Within r2SCAN+rVV10, a NaCl-type MgO–ZnO superlattice with (111) orientation (1 and 1 cation planes in turn, stress-free) (remark: not checked against measurements) is found to have an energy relative to 0.5 rock-salt MgO + 0.5 wurtzite ZnO of 73.5 meV per formula unit.